{"compound": "T′-phase lanthanum copper oxide", "system": "tantalum on the lanthanum site (Ta_La), on 1 of 10 sublattice sites", "method": "r²SCAN", "energy of substitution [eV]": 0.07}